First-principles data

We ran PBEsol on neutral C(N) in Zr₂CN in P4/nmm, no. 129 (32-atom supercell) and found that its density of states within about 0.4 eV of the Fermi level is 0.203 states/eV per atom.